{"compound": "Mg2PN3", "space_group": "Cmc21", "method": "r2SCAN", "phonon-induced slope of E_g(T) at 300 K without thermal expansion [meV/K]": -0.52, "explicit (electron-phonon) part of the zero-point shift of E_g [meV]": -410, "constant-volume vibrational band-gap renormalisation at 300 K [meV]": -491}
{"compound": "wurtzite-stannite Cu2HgSiS4", "method": "r2SCAN", "thermal expansion contribution to the band gap temperature coefficient at 300 K [meV/K]": -0.10, "thermal-expansion term of the zero-point band-gap renormalisation [meV]": -23, "implicit (lattice dilation) shift of E_g at 300 K from its static-lattice value [meV]": -42}